DFT results

According to DFT-PBEsol, LiCa2Si3 (space group P6/mmm, No. 191) has a density of 2.32 g/cm³ and a states at Fermi level of 0.32 per eV per atom.